Simulation summary

[PBEsol+D3] ZnIn2SnO6 [R3], +2.4% uniaxial strain along [0001], other dimensions held: theoretical Eg^dir = 1.046 eV
[HSE06+D3(BJ)] In2SnSi3O11 [P1]: theoretical Eg^dir = 4.130 eV, hole eff. mass (directional harmonic avg.) = 4.927 m_0, GH = 32.34 GPa, Young's modulus (Voigt–Reuss–Hill average) = 81.70 GPa, Poisson's ratio νH in the Hill approximation = 0.263
[DFT-HSE06] Ge3SnC4 [P-6m2]: theoretical Eg^dir = 1.540 eV
[WC] In2S3 [R-3c], (11-20) in-plane biaxial strain of -3%: theoretical Eg^dir = 0.716 eV [experimental value: unstrained In2S3 (β, I41/amd): smallest direct gap 2.0 eV (300 K, optical)]